Simulation summary

Task: estimate the ωB97M-V without VV10//ωB97X-D3(BJ) result for gaseous TiCl3(OSiMe3) (name: trichloro(trimethylsiloxo)titanium) (remark: not checked against measurements).
Answer: isotropic static electronic polarizability 21.3 Å³

Q: What does HISS give for V_O + 2 H near the a-HfO$_{2}$/a-InGaZn$_{4}$O$_{7}$ interface (depth in a-InGaZn$_{4}$O$_{7}$ = 0.9 Å, relative to interface 2) (remark: one site in one model; the passivant doesn't stay bonded at the defect; a nearby site is lower; a lower state of another sort isn't counted; includes a wider rearrangement of the stack; the same calculation in HSE06 missed its lab check)?
A: The thermodynamic transition level ε(+4/+2) relative to the valence band maximum of amorphous InGaZn$_{4}$O$_{7}$ is 1.70 eV.

Task: estimate the CCSD(T)//PBE0-D3(BJ) result for the gas-phase reaction SF3 → SF2 + F (remark: not checked against measurements).
Answer: BDE at 298 K 225.5 kJ mol⁻¹

Q: What does harmonic transition-state theory on r2SCAN+rVV10//rev-vdW-DF2 give for the reaction Ru(EtCp)(dmpd)* → Ru(cyclo[C(CHCH3)CHCHCHCH])(dmpd)* + H* on Ru(0001) (dmpd: 2,4-dimethylpentadienyl) (remark: the same calculation in rev-vdW-DF2 missed its lab check on barriers; an adsorbed state has a lower form, perhaps behind a barrier)?
A: The log10 of the forward rate constant in s⁻¹ at 200 °C is 9.9, the log10 of the forward rate constant in s⁻¹ at 300 °C is 10.4 and the log10 of the forward rate constant in s⁻¹ at 400 °C is 10.7.

Task: estimate the LAK on r2SCAN geometries result for an O atom (bonded to 1 In, 1 Ga and 1 Zn; 3.74 Å from the defect) at an O vacancy holding one H (charge -1; as H on metal; the missing O was bonded to 1 In and 2 Ga; nearest metals Ga at 1.6 Å, Ga at 1.8 Å, In at 2.3 Å, Zn at 3.2 Å and Zn at 3.2 Å) in low-density amorphous InGaZnO$_{4}$ (4.75 g/cm³) (remark: such values missed their lab check; a learned potential made the glass; metals trap two of the electrons, and in HSE06 such forms are almost never as stable as charge +1).
Answer: ¹⁷O quadrupolar coupling constant C_Q 4.42 MHz

Task: estimate the rev-vdW-DF2 result for the reaction dmap* + NH3* → Hdmap* + NH2* on Ni(111) (Hdmap: 1-dimethylamino-2-propanol, dmap: 1-dimethylamino-2-propoxide).
Answer: N-H bond length in the transition state (breaking bond) 1.57 Å, O-H bond length in the transition state (forming bond) 1.06 Å, magnitude of the TS imaginary frequency with the slab atoms held fixed 163 1/cm, Bader charge on the adsorbate in the transition state (net) -0.41 e and ZPE(TS) − ZPE(reactant state) -0.11 eV

Task: estimate the ωB97M-V//ωB97X-D3(BJ) result for gaseous GeCl2(OMe) (name: dichloro(methoxo)germanium).
Answer: energy change on structural relaxation of the cation after vertical ionization -1.20 eV and anion relaxation energy (E$_{relaxed}$ − E$_{neutral}$ geometry) -1.08 eV

Q: What does r2SCAN meta-GGA give for C on O's site next to interstitial H in beta-Ga2O3 (C2/m) (charge +3, at a 3-fold site of O, C1 but nearly Cs symmetry, local vibrational mode: the 4th highest of 5) (remark: its lab check passed, but had no case like this)?
A: The harmonic vibrational frequency shift on substituting ¹³C for the defect's ¹²C is -23.8 1/cm.

Q: What does rev-vdW-DF2 give for CH2CNCH adsorbed on Al-terminated RuAl(100) (remark: this method missed its lab check)?
A: The E$_{form}$ (ref. CH$_{4}$(g), NH$_{3}$(g), H$_{2}$(g)) is 4.22 eV.

Task: estimate the r2SCAN+rVV10 result for ferroelectric Pca21-phase HfO$_{2}$ with uncompensated V_O (3.12% of O sites) (Hf$_{32}$O$_{62}$ supercell, 0% biaxial strain in the (001) film plane, monodomain, long axis in direction 1 and fluorite-referenced polarization in direction 3) (remark: not checked against measurements).
Answer: second-order elastic constant C11 405 GPa, second-order elastic constant C22 403 GPa, second-order elastic constant C33 375 GPa, second-order elastic constant C23 127 GPa, second-order elastic constant C13 117 GPa and second-order elastic constant C12 157 GPa

Q: What does DFT-LDA give for polar orthorhombic (Pca21) Hf0.5Zr0.5O2 with Y on 6.25% of the cation sites and compensating vacancies on 1.56% of the O sites ((111) film at +1% biaxial strain, one quasi-random Hf15Zr15Y2O63 cell, uniform polarization reversal with the polar and spacer layers swapping roles) (remark: not checked against measurements)?
A: The switching barrier E$_{b}$ is 36.1 meV per formula unit, the total energy change on polarization reversal with the dopant configuration frozen is 15.6 meV per formula unit and the half of the polarisation reversal 2P_s along the c-axis is 48.7 μC/cm2.

Task: estimate the GGA-PBEsol result for a single Ru adatom on monolayer MoS2 under 1.5% of biaxial tension (remark: the same calculation in r2SCAN+rVV10 missed its lab check on barriers).
Answer: E$_{d}$ (hopping, easiest direction) 0.972 eV

Task: estimate the r2SCAN+rVV10 result for the reaction La* + 3 F* + THF(g) → La vacancy + LaF3(THF)(g) at a top La atom (originally bonded to 9 F) on LaF$_{3}$(0001) surface (1.33 nm² slab cell) (remark: not checked against measurements).
Answer: overall reaction energy per removed atom 5.28 eV

Q: What does transition-state theory on ωB97M-V//r2SCAN+rVV10 give for the reaction Hf(NMe2)4 → HfC8H24N4(H)* (in which the surface's O-H bond parts, with what it took from the surface in brackets; Hf(NMe2)4 = tetrakis(dimethylamido)hafnium) at a full inhibitor layer of ethanethiol (bound by EtSH + OH* → C2H5S* + H2O; 3.3 per nm²) on amorphous HfO$_{2}$ film surface with an areal OH density of 6.7/nm² (1.19 nm² periodic slab, gas held at 10 Pa) (remark: not checked against measurements; an unconfirmed saddle; one patch of a glass that a learned potential made; the product can fall back, so it assumes a further step that takes 1 s; with estimated vibrations)?
A: The log10 of the net rate per site in s⁻¹ at 150 °C, ignoring competing reactions is -3.5, the log10 of the net rate per site in s⁻¹ at 250 °C, ignoring competing reactions is -6.9 and the log10 of the net rate per site in s⁻¹ at 350 °C, ignoring competing reactions is -9.1.

Task: estimate the HSE06 on r2SCAN geometries result for an In atom (bonded to 5 O; 2.99 Å from the defect) at interstitial H (charge -1; as a hydroxyl; nearest metals Ga at 2.5 Å, In at 2.7 Å, In at 3.0 Å, In at 3.0 Å and In at 3.3 Å) in amorphous In-Ga-Zn oxide (In:Ga:Zn = 3:1:1) (remark: such values missed their lab check, which had only other elements; a learned potential made the glass; it may ionize in a larger cell; metals trap two of the electrons, and in HSE06 such forms are almost never as stable as charge +1; includes a lasting rearrangement of the glass).
Answer: nuclear quadrupole interaction constant C_Q(¹¹⁵In) 201 MHz

Q: What does scalar-relativistic CCSD(T) give for an isolated neutral Si–Cl atom pair (lowest electronic state found, classical scattering, repulsive part of the potential, vs. center-of-mass energy) (remark: not checked against measurements)?
A: The momentum-transfer cross section at 100 eV is 3.16 Å², the momentum-transfer cross section at 300 eV is 1.67 Å², the momentum-transfer cross section at 1000 eV is 0.745 Å² and the momentum-transfer cross section at 3000 eV is 0.310 Å².

Task: estimate the a collision-limit estimate on CCSD(T)//PBE0-D3(BJ) with Lindemann falloff result for the gas-phase reaction SiCl3OC(CH3)(CHC(CH3)(O)) → SiCl3OC(CH3)(CHC(CH2)(O)) + H (remark: not checked against measurements).
Answer: decadic logarithm of the maximum rate coefficient in s⁻¹ at 300 °C in 100 Pa of N$_{2}$ -18.7

Q: What does r2SCAN + Boltzmann transport give for Al8Mo3 (C2/m) (remark: this method missed its lab check; it has a gap in HSE06, so may be no metal)?
A: The ρ$_{xx}$ at 373 K (phonon-limited, along a) is 214 uOhm cm, the phonon-limited electrical resistivity along the b axis at 373 K, ρ$_{yy}$ is 447 uOhm cm, the phonon-limited resistivity at 373 K, zz component is 210 uOhm cm, the electron–phonon-limited resistivity ρ$_{xz}$(373 K) is -51.9 uOhm cm and the directionally averaged electron-phonon resistivity at 373 K is 245 uOhm cm.

Task: estimate the r2SCAN+rVV10 result for the etch step CH3F(g) → CH3 (on 3 Mo) + F (on 3 Mo) (CH3F breaking its C-F bond) on clean Mo(110) (1.12 nm² slab cell) (remark: not checked against measurements).
Answer: transition-state energy vs. reactants at infinite separation 0.41 eV and E$_{b}$,rev 3.34 eV

Q: What does r2SCAN-D4/SMD//B3LYP-D4 give for Ge–Ge bond rupture on OH⁻ attack in aqueous medium (germanium represented by the cluster Ge(GeH$_{3}$)F$_{2}$–GeH$_{3}$) (with 3 extra explicit water molecules and 1 M etchant, via an associative route) (remark: this method missed its lab check; the change with temperature is unreliable; ωB97M-V's barriers for Ge and SiGe are far above those from measured etch rates)?
A: The log10(k$_{Eyring}$/s⁻¹) per bond at 80 °C with 1 mol/L etchant is -1.2.

Task: estimate the harmonic transition-state theory on optB88-vdW//rev-vdW-DF2 result for the reaction RhCp(CO)2* → Rh(cyclo[CCHCHCHCH])(CO)2* + H* on Rh(111) (remark: the same calculation in rev-vdW-DF2 missed its lab check on barriers; a ligand is bound by another atom than usual; it probably has a faster way to split).
Answer: log10 of the reverse reaction rate per site in s⁻¹ at unit coverages and 300 °C 1.6

Q: What does r2SCAN meta-GGA give for substitutional B on the C site in zinc-blende carborundum (defect charge of -1)?
A: The distance of the boron atom from its nominal lattice position is 0.00 Å.

Q: What does ωB97M-V//ωB97X-D3(BJ) give for the gas-phase ion-pair formation e⁻ + HfF(NMe2)2 → Hf(NMe2)2⁺ + F⁻ + e⁻ (remark: not checked against measurements)?
A: The thermodynamic threshold (T = 0 K) is 9.19 eV.

Task: estimate the rev-vdW-DF2 result for SiHF(ads) → SiH(ads) + F(ads) on Si-terminated tetragonal MoSi$_{2}$(112) (remark: this method missed its lab check; the surface itself rearranges).
Answer: E$_{a}$ from the adsorbed reactant 0.52 eV